{"compound": "C4H8Cl2NpO3", "space_group": "C2/c, No. 15", "method": "r2SCAN+rVV10", "F_vib(50 K) [meV/atom]": 192, "F_vib(100 K) [meV/atom]": 190, "F_vib(200 K) [meV/atom]": 181, "F_vib(298 K) [meV/atom]": 168, "F_vib(600 K) [meV/atom]": 106, "F_vib(1000 K) [meV/atom]": -16}
{"compound": "C6H10CdCl4N2", "space_group": "P21/c", "method": "r2SCAN+rVV10", "F_vib(50 K) [meV/atom]": 196, "F_vib(100 K) [meV/atom]": 194, "F_vib(200 K) [meV/atom]": 186, "F_vib(298 K) [meV/atom]": 173, "F_vib(600 K) [meV/atom]": 112, "F_vib(1000 K) [meV/atom]": -8}